Calculated properties

(101) surface of α-cristobalite SiO2 with 4.9 Q³ silanols per nm², reaction O-Ge(OEt)3* + H2O → O-Ge(OH)(OEt)2* + EtOH (co-reactant's ligand exchange; following O-H* + Ge(OEt)4 → O-Ge(OEt)3* + EtOH; the grafted Ge is bonded to one O of the surface), lateral cell size 1.63 nm²
functional: HSE06-D3(BJ)//r2SCAN+rVV10 with a CCSD(T) cluster correction
remark: not checked against measurements
energy of adsorption of the unreacted species (exothermic taken as negative): -0.74 eV
energy of reaction ΔEr (reactants and products both separated): 0.39 eV
reaction energy from isolated reactants to adsorbed products (before desorption): -0.45 eV
energy change on desorption of the product molecule (adsorbed → gas): 0.85 eV